{"compound": "litharge (PbO)", "system": "ultrathin sheet, 2-layer", "method": "rev-vdW-DF2", "E_vac − E_CBM [eV]": 2.48}
{"compound": "rhombohedral MgZnS2(11-20) surface", "space_group": "R3m, No. 160", "system": "7.8 Å slab", "method": "PBEsol", "E_vac − E_CBM [eV]": 3.41}
{"compound": "WZ AlAs(10-10) surface", "system": "10.4 Å slab", "method": "LDA", "E_vac − E_CBM [eV]": 3.89, "expt.": "AlAs (F-43m): electron affinity 3.5 eV (300 K)"}
{"compound": "tetragonal Rb2CdCl4(100) surface", "space_group": "I4/mmm, No. 139", "system": "10.4 Å slab", "method": "PBE", "E_vac − E_CBM [eV]": 2.95}